## pseudomorphic Nb on Al(110)
rev-vdW-DF2 results
remark: the same calculation in r2SCAN+rVV10 missed its lab check on wetting; the program warned about an electronic state
first-layer binding energy per atom with respect to isolated gas-phase atoms (positive if bound): 6.44 eV

## Pd grown pseudomorphically on Au(100)
RPBE results
remark: the same calculation in r2SCAN+rVV10 missed its lab check on wetting
first-layer binding energy per atom with respect to isolated gas-phase atoms (positive if bound): 2.86 eV
energy per atom to bury the first monolayer beneath the top substrate layer: -0.45 eV

## pseudomorphic Co/c-TaN(100) with a clean substrate surface
r²SCAN+rVV10 results
remark: this method missed its lab check on wetting; depends on the slab's thickness, as the crystal is unstable; includes a change of the substrate itself; a soft, vacancy-free slab, unlike the real crystal; the slab's layers can slide, which moves energies by 0.2 eV
first-layer binding energy per atom with respect to isolated gas-phase atoms (positive if bound): 4.29 eV

## pseudomorphic Nb film on monolayer WS2
GGA-PBEsol results
remark: the same calculation in r2SCAN+rVV10 missed its lab check on wetting; the program warned about an electronic state
first-layer binding energy per atom with respect to isolated gas-phase atoms (positive if bound): 5.90 eV